Computed values

We ran LAK with a full core hole on r2SCAN geometries on an O atom (neighbours Zn at 1.95 Å (which has 4 O), In at 2.05 Å (5 O), In at 2.07 Å (5 O)) in InGaZnO4 (amorphous, low density, 5.24 g/cm³) (defect-free quenched configuration #1, spectral broadening 1 eV, measured ZnO peak used as the energy calibration standard) (remark: such values missed their lab check; a learned potential made the glass) and found that its E_onset (O K-edge, σ = 0.25 Mb) is 531.27 eV, its spectral centroid E_c of the oxygen K-edge absorption in the range 528 to 548 eV is 538.10 eV, its O K-edge NEXAFS peak position (1st of 3) is 532.6 eV, its O K-edge photoabsorption peak location (no. 2 of 3) is 535.7 eV and its O K-edge photoabsorption peak location (no. 3 of 3) is 538.9 eV.